DFT results

* InGa3Al2P6 [Pm], +1.5% uniaxial strain along [010], other dimensions held: r2SCAN hole mass (harmonic mean over directions) 0.272 m_e
* Sc4InB2N7 [Cm], biaxially strained by +1% in the (001) plane: PBE hole mass (harmonic mean over directions) 0.633 m_e, energy relative to the unstrained cell 1.569 meV/atom, mean in-plane stress, positive in tension 2.231 GPa